Calculated properties

Formula  System  Theory  Remark  Core-level Cu 2p3/2 binding energy (from the Fermi level, calibrated to one measured line) [eV]  Core-level Cu 2p3/2 binding-energy shift (relative to the substrate's own line) [eV]
bare Cu(111)  surface Cu atom (bonded to H and 9 Cu; level with the adsorbate-free surface's top heavy atom; one of 3 alike) beside the adsorbed product of the step NMe2* → MeN=CH2* + H* (earlier: NMe2 is adsorbed alone), coverage 1.14 per nm²  RPBE ΔSCF on r2SCAN+rVV10 geometries  its lab check passed, but had no case like this; the product may have lower forms  932.74  -0.07